DFT results

Q: What does ωB97M-V/SMD//B3LYP-D4 give for transition state 1 in the aqueous-phase Al–O scission of the Al2O3 model cluster AlF2(H2O)-OAl(OH)2(H2O) by HCl (3 further explicit waters, etchant at 1 mol/L, its parts already together, a path on which the metal first binds the new group; at this point: Al-Cl forms)?
A: The Al-O Wiberg bond order (bond to the leaving group) is 0.45.